Calculations on a sheet of Ga8Te2Se5S with LAK (remark: doubtful) yield a CBM depth below vacuum of 3.51 eV. Calculations on InGaO3 (Cm) (ε_biax = -2.4% in the (010) plane, all other strains zero) with PBEsol yield a ⟨d_NN⟩ of 1.924 angstrom, a shortest In–neighbor distance in the first coordination shell of 1.993 angstrom and a maximum distance from In to its first-shell neighbors of 2.197 angstrom. With PET-OMat-S (machine-learned potential), we obtain for Pb3Zn3TeS2Se3 (P31m) a lowest q = 0 optical phonon frequency ν_opt (minus sign if imaginary) of 25.79 cm-1. With PBE, we obtain for In2YAlN4 (I-42m) an electron effective mass m* of 0.19 m_e. With HSE06@PBE, we obtain for Zr2GeSiO8 (I-4) (uniaxial strain ∥ [100]: +1.6%, transverse dimensions constant) a calculated smallest direct gap of 6.062 eV. With PBEsol, we obtain for CdSnSi2O7 (C2) a formation enthalpy of -2.26 eV per atom. With LDA, we obtain for In4TeSe2S (R3m) (remark: doubtful: it includes the strain energy of another functional's geometry) a formation enthalpy of -0.42 eV per atom. With r2SCAN, we obtain for Ga2AlN3 (P63mc) an atomic volume of 11.1 Å³ per atom.